First-principles data

Compound	Space group	System	Method	Volume per atom [Å^3/atom]
BaAl2ZrO6	P21/m, #11	external pressure of 6 GPa	DFT (PBEsol)	13.0
ZrSi5N8	I-4, #82	uniaxial strain ε = -0.8% along [100]	GFN1-xTB (tight binding)	11.0
InGaN2	P3m1	P3m1 order with 12% unlike pairs	DFT (PBEsol)	13.4
KSrHfBiO6	F-43m, #216	-	DFT (PBE)	14.6